Calculated properties

## amorphous InGaZnO4 of low density (4.75 g/cm³), O atom (bonded to 2 In and 1 Zn; 3.17 Å from the defect) at interstitial H (charge -1; as H on metal; nearest metals In at 1.7 Å, Zn at 3.2 Å, Ga at 3.4 Å, Ga at 3.7 Å and Zn at 3.8 Å)
r²SCAN results
remark: not checked against measurements; a learned potential made the glass; usually not the lowest form at this charge; without the cell's charged background, about 0.2 eV higher per unit of positive charge; with the core hole its sign may differ
initial-state O 1s binding-energy shift (relative to its element's mean in the defect-free film): -0.38 eV
initial-state O 1s binding-energy shift (relative to the same atom without the defect): 0.09 eV